Computed values

According to PET-OMAD-S (machine-learned potential), Cu2Nb(11-20) surface in P6/mmm (film 8.5 angstroms in thickness) has a surface energy of 2.05 J/m².

According to SG4, the (100) surface of Al4PAs2Sb in I-42m (14.4 Å film) has a surface energy of 1.05 J/m².